Calculated properties

* Na2AgSbCl6 (R3), neutral Sb vacancy, 40-atom cell, from the pure elements: hybrid DFT (HSE06) (remark: doubtful: it includes the strain energy of another functional's geometry) formation energy 4.74 eV
* S2SiTe3Y6 (C2/m, monoclinic), neutral silicon antisite on the tellurium site (site 2 of 2), 36 atoms per supercell, pure elements as reference: hybrid DFT (HSE06) (remark: doubtful: it includes the strain energy of another functional's geometry) formation energy 1.56 eV
* La2CoPtO6 (lanthanum cobalt platinum oxide) (P2_1/c, monoclinic), indium replacing cobalt, substitution level 1/4: HISS (remark: doubtful: the run may have ended in a false, metastable or unconverged electronic or spin state) calculated maximum gap around the Fermi energy 2.749 eV, calculated highest occupied to lowest unoccupied eigenvalue gap 0.000 eV
* Al5As4GaSb2 (P3m1, trigonal), neutral antimony monovacancy (site 1 of 2), 48 atoms per supercell, pure elements as reference: r²SCAN+rVV10 (remark: doubtful) formation energy 3.19 eV